Calculated properties

gallium mononitride, Ni substituting for Ga, charge 0, spin 3/2, about C3v symmetry, nucleus: N with 4 Ga at 1.95 to 1.96 Å, 4.9 Å from the atom with the most spin, mean of 6 alike
functional: DFT-HSE06
¹⁴N principal hyperfine coupling constant (smallest in magnitude): 0.42 MHz
¹⁴N principal hyperfine coupling constant (middle by magnitude): 0.42 MHz
largest-magnitude principal value of the ¹⁴N hyperfine tensor: 1.10 MHz
core-polarization contribution to the ¹⁴N isotropic hyperfine coupling constant: -0.18 MHz

the third transition state in the aqueous cleavage of the Ge-Si bond of Ge(SiH3)(OH)2-SiH3 (a cluster model of SiGe) by water, 3 further explicit waters, in pure water, associative path; at this point: 2 H transfers
functional: ωB97M-V/SMD//B3LYP-D4
intrinsic atomic orbital (IAO) charge on the Ge center: 1.31 e
charge of the departing Si atom in the intrinsic atomic orbital basis: -0.08 e